Computed values

crystal & system & method & remark & binding energy of H relative to an interstitial H 5.7 Å into the amorphous Si$_{3}$N$_{4}$, E$_{F}$ at the conduction-band minimum of Al$_{0.25}$Ga$_{0.75}$N (positive = bound) [eV] \\
\hline
N dangling bond (backed by two Si) with added H near the interface of Si$_{3}$N$_{4}$ on the polar faces of Al$_{0.25}$Ga$_{0.75}$N & 5.4 Å deep in a-Si$_{3}$N$_{4}$ beyond interface no. 1 (metal-polar Al$_{0.25}$Ga$_{0.75}$N(0001)) & r²SCAN & one site in one model; a lower structure may be missing; the defect moves or rebonds away from this site; not checked against measurements & 0.25 \\